Calculated properties

| compound | space group | theory | remark | result |
|---|---|---|---|---|
| MgPt3Ga3 | R-3 | PET-OMAD-S (machine-learned potential) | without LO-TO splitting | top zone-centre optical mode 274 1/cm |
| Sc2HfN2 | R-3m, #166 | r²SCAN+SOC | - | DOS within ~0.4 eV of EF 0.527 states/eV per atom |
| Zr2TiRuN4 | P21/m, #11 | HSE | doubtful: it includes the strain energy of another functional's geometry | ΔEf -1.30 eV atom⁻¹ |
| CaPt2AlSi | P4/nmm, #129 | r²SCAN | - | cell length a 4.163 angstrom; cell parameter along the c axis 10.35 angstrom; density 8.987 g/cm3; average nearest-neighbor distance 2.595 angstrom; minimum nearest-neighbour distance 2.400 angstrom |